DFT results

With r2SCAN, we obtain for Al2PAs (P-4m2) (-1% biaxial strain in the (110) plane) a computed bandgap of 1.71 eV.

With mBEEF, we obtain for NbRuMo2 (F-43m) a computed bandgap of 0.00 eV.

With HSE06, we obtain for tetragonal cesium silver magnesium telluride (CsAgMgTe2) (I-4m2, tetragonal) (-1.5% [100] uniaxial strain) a computed bandgap of 2.43 eV.

With PBEsol+D3, we obtain for orthorhombic barium tin fluoride (BaSnF4) (Amm2, orthorhombic) (lattice fixed to that of BaGeF4) a computed bandgap of 2.70 eV.